Calculated properties

Pd2PtMg3 (#123), (110) facet, d_slab = 12.7 Å / r2SCAN+SOC / workfunction 4.07 eV
WTi2C2 (#160) / r2SCAN meta-GGA / formation enthalpy -0.76 eV atom⁻¹
YBaNO (#29), (110) facet, d_slab = 10.9 Å / SevenNet-0 (machine-learned potential) / E_surf 0.57 J m⁻²
NbTiPb2O6 (#123), substitutional Hf on the Ti site, substitution level 1/4 / r2SCAN+SOC (remark: doubtful: it includes the strain energy of another functional's geometry) / substitutional energy -0.63 eV
Ce2Br5 (#11) / GGA-PBEsol / net magnetization 0.43 Bohr magnetons per atom
V2ZrTa3Hf3 (#146) / r2SCAN meta-GGA (remark: doubtful) / mixing enthalpy with respect to P3m1 HfTaZr and P3m1 HfTaV 31.29 meV atom⁻¹
Ga4PSb3 (P-43m) / rMS-RPBEl / volume per atom 26.8 Å^3/atom
HgAgCuSiS4 (#82) / PET-OMAD-S (machine-learned potential) / volume per atom 20.1 Å^3/atom
ordered Cd0.6Hg0.4Se0.2Te0.8 (#160), (11-20) facet, d_slab = 9.1 Å / PBEsol+D3(BJ) (remark: doubtful: it includes the strain energy of another functional's geometry) / E_surf 0.46 J m⁻²
SrCo2C2 (I4/mmm) / mBEEF / density of electronic states g(E) within roughly 0.4 eV on either side of the Fermi level 0.275 states/eV per atom
ordered ZrS1.75Se0.25 (#8), isolated sheet, 1-layer-thick film / r2SCAN meta-GGA / ionisation energy 6.61 eV
InRh2Mg (#225) / r2SCAN meta-GGA / density of electronic states g(E) within roughly 0.4 eV on either side of the Fermi level 0.327 states/eV per atom
TiNaCs2Cl6 (#225), (110) facet, d_slab = 14.6 Å / r2SCAN meta-GGA / ionisation energy 4.60 eV
AgIn3P2Se2 (P-4m2), Cd substituting for In (next to 4 P), 1 in 12 / r2SCAN meta-GGA / calculated largest Eg near the Fermi energy 0.557 eV / calculated gap between the highest occupied and lowest unoccupied levels 0.000 eV
CuAuTeSe3 (#11), substitutional Sb on the Te site, substitution level 1/4 / HSE06 hybrid DFT / calculated largest Eg near the Fermi energy 0.224 eV / calculated gap between the highest occupied and lowest unoccupied levels 0.000 eV
ordered Ga0.5Al0.5Sb (#29), (110) facet, d_slab = 10.6 Å / PET-OMat-S (machine-learned potential) / E_surf 0.58 J m⁻²